- NaIn<sub>5</sub>Se<sub>5</sub>S<sub>3</sub> (#160): r²SCAN+rVV10 density 5.16 g/cm³, energy above competing phases 46 meV/atom, cohesive energy 3.42 eV/atom
- rubidium tribromoplumbate (RbPbBr<sub>3</sub>) (#62): r²SCAN+rVV10 density 5.11 g/cm³, energy above competing phases 2 meV/atom, cohesive energy 3.13 eV/atom
- Gd<sub>6</sub>PdAl<sub>2</sub> (#71): r2SCAN density 7.34 g/cm³, energy above competing phases 63 meV/atom, cohesive energy 4.30 eV/atom, states at Fermi level 0.72 per eV per atom
- Na<sub>2</sub>FeTeO<sub>6</sub> (#1): r²SCAN+U density 4.41 g/cm³
- CsInP<sub>2</sub> (#4): r²SCAN+rVV10 density 4.18 g/cm³, energy above competing phases 3 meV/atom, cohesive energy 3.14 eV/atom
- LiMoF4 (P2/c): PBE density 4.44 g/cm³, energy above competing phases 21 meV/atom, cohesive energy 4.60 eV/atom
- LuCrSe<sub>3</sub> (#62): r²SCAN+rVV10 density 7.38 g/cm³, energy above competing phases 82 meV/atom, cohesive energy 4.67 eV/atom
- Rb<sub>2</sub>AgVS<sub>4</sub> (#70): r2SCAN density 3.32 g/cm³, energy above competing phases 29 meV/atom, cohesive energy 3.71 eV/atom
- Ni<sub>2</sub>Au<sub>7</sub>P (#187), ISPIN = 1: r2SCAN density 15.92 g/cm³, cohesive energy 3.77 eV/atom, states at Fermi level 0.316 per eV per atom
- CdGaAlTe4 (Pc): r²SCAN+rVV10 density 5.31 g/cm³, energy above competing phases 7 meV/atom, cohesive energy 3.08 eV/atom
- NaScTi<sub>2</sub>O<sub>6</sub> (#146): r2SCAN density 3.88 g/cm³, energy above competing phases -3 meV/atom, cohesive energy 6.44 eV/atom
- YCrV2O6 (C2/c): PBE density 5.00 g/cm³, energy above competing phases 123 meV/atom, cohesive energy 6.22 eV/atom
- CuScS<sub>2</sub> (#156): r²SCAN+rVV10 density 4.00 g/cm³, energy above competing phases -30 meV/atom, cohesive energy 5.13 eV/atom
- MoIBr2 (Cmcm): r²SCAN+U density 4.42 g/cm³, energy above competing phases 2 meV/atom
- Rb<sub>2</sub>Cu<sub>2</sub>TiS<sub>4</sub> (#132): r2SCAN density 3.79 g/cm³, energy above competing phases -79 meV/atom, cohesive energy 4.11 eV/atom
- Cu2ZnTcO6 (P-1): r2SCAN density 5.94 g/cm³, energy above competing phases 96 meV/atom, cohesive energy 4.41 eV/atom